Computed values

formula	system	method	remark	energy required to break the bond at T = 0 K [eV]
gas-phase bond fission of MoF2Cl2 yielding MoF2Cl + Cl	-	ωB97M-V//ωB97X-D3(BJ)	not checked against measurements	3.27
the gas-phase dissociation CF2ClCF2Cl → CF2Cl + CF2Cl	parent molecule: 1,2-dichlorotetrafluoroethane	CCSD(T)//ωB97X-D3(BJ)	not checked against measurements	3.84
gas-phase dissociation BF3(thf) → BF2(thf) + F	thf: tetrahydrofuran	r2SCAN-D4//ωB97X-D3(BJ)	not checked against measurements	7.25
the gas-phase dissociation AlH3 → AlH2 + H	-	CCSD(T)//ωB97X-D3(BJ)	not checked against measurements	3.60
gas-phase diatomic ReF dissociating to Re + F	-	PBE0-D3(BJ)//ωB97X-D3(BJ)	not checked against measurements; includes a large, rough spin-orbit shift; a ground state's spin is unsure	4.47
gas-phase bond fission of PtBr(CO) yielding Pt(CO) + Br	-	PBE0-D3(BJ)//ωB97X-D3(BJ)	not checked against measurements	2.73
gas-phase dissociation InMe2(OH2) → InMe(OH2) + CH3	-	CCSD(T)//ωB97X-D3(BJ)	not checked against measurements	1.10
gas-phase bond fission of CHCl yielding CCl + H	-	CCSD(T)//ωB97X-D3(BJ)	not checked against measurements; a ground state's spin is unsure; spin-contaminated	3.30
the gas-phase dissociation Si(CF3)Cl2 → SiCl2 + CF3	-	PBE0-D3(BJ)//ωB97X-D3(BJ)	not checked against measurements	1.74
the gas-phase dissociation TaF2Cl3 → TaF2Cl2 + Cl	-	CCSD(T)//ωB97X-D3(BJ)	not checked against measurements	4.00
gas-phase dissociation InMe(SMe) → In(SMe) + CH3	-	r2SCAN-D4//ωB97X-D3(BJ)	not checked against measurements	0.85
gas-phase bond fission of SiHBr2I yielding SiBr2I + H	-	CCSD(T)//ωB97X-D3(BJ)	not checked against measurements	3.69
the gas-phase dissociation ZnMe(SiH3) → Zn(SiH3) + CH3	-	r2SCAN-D4//ωB97X-D3(BJ)	not checked against measurements	2.82
the gas-phase dissociation ZnMe(vinyl) → Zn(vinyl) + CH3	-	CCSD(T)//ωB97X-D3(BJ)	not checked against measurements	3.26
gas-phase bond fission of IrHF2 yielding IrHF + F	-	CCSD(T)//ωB97X-D3(BJ)	not checked against measurements; a ground state's spin is unsure	4.76
gas-phase bond fission of TeCl(NH2) yielding Te(NH2) + Cl	-	B2GP-PLYP-D3(BJ)//ωB97X-D3(BJ)	not checked against measurements	2.70
the gas-phase dissociation CrO2F2 → CrO2F + F	-	PBE0-D3(BJ)//ωB97X-D3(BJ)	not checked against measurements; the double hybrid and the other functionals disagree	4.14
gas-phase bond fission of WClBr yielding WCl + Br	-	r2SCAN-D4//ωB97X-D3(BJ)	not checked against measurements; a ground state's spin is unsure	3.95
gas-phase dissociation BEt3 → BEt2 + C2H5	-	ωB97M-V//ωB97X-D3(BJ)	not checked against measurements	4.32
gas-phase bond fission of RuH(PF3)3 yielding Ru(PF3)3 + H	-	PBE0-D3(BJ)//ωB97X-D3(BJ)	not checked against measurements; a ground state's spin is unsure	2.76
vapor-phase dissociation of [LiBr]2 to two LiBr molecules	-	PBE0-D3(BJ)//ωB97X-D3(BJ)	not checked against measurements	2.09
the gas-phase dissociation SiH(NHMe) → Si(NHMe) + H	-	ωB97M-V//ωB97X-D3(BJ)	not checked against measurements	3.26
the gas-phase dissociation Hnacnac → nacnac + H	parent molecule: N,N'-dimethyl-2,4-pentanediimine (enamine), nacnac: the neutral radical of the N,N'-dimethyl-2,4-pentanediiminato ligand	ωB97M-V//ωB97X-D3(BJ)	not checked against measurements	3.87
gas-phase dissociation HfCp2Br2 → HfCp2Br + Br	-	ωB97M-V//ωB97X-D3(BJ)	not checked against measurements	3.90
gas-phase dissociation MoO2(acac)2 → MoO2(acac) + acac	acac: acetylacetonato	PBE0-D3(BJ)//ωB97X-D3(BJ)	not checked against measurements	3.06
the gas-phase dissociation SiCpCl → SiCl + Cp	-	ωB97M-V//ωB97X-D3(BJ)	not checked against measurements	3.23
reaction SiH3(NSi2H6)(g) → SiH3(g) + NSi2H6(g)	-	PBE0-D3(BJ)//ωB97X-D3(BJ)	not checked against measurements	4.45
gas-phase dissociation SiF3(NHMe) → SiF3 + NHMe	-	ωB97M-V//ωB97X-D3(BJ)	not checked against measurements	4.85
gas-phase bond fission of CH2FCH2 yielding CH2FCH + H	parent molecule: 2-fluoroethyl radical	r2SCAN-D4//ωB97X-D3(BJ)	not checked against measurements; a ground state's spin is unsure	4.51
gas-phase dissociation TeCl(NEtMe) → TeCl + NEtMe	-	PBE0-D3(BJ)//ωB97X-D3(BJ)	not checked against measurements	1.89
gas-phase dissociation InCl2(OEt) → InCl2 + OEt	-	CCSD(T)//ωB97X-D3(BJ)	not checked against measurements; a structure keeps a stray imaginary mode	3.03
gas-phase dissociation CHCl=CHCl → CHClCH + Cl	parent molecule: (Z)-1,2-dichloroethylene	r2SCAN-D4//ωB97X-D3(BJ)	not checked against measurements	3.90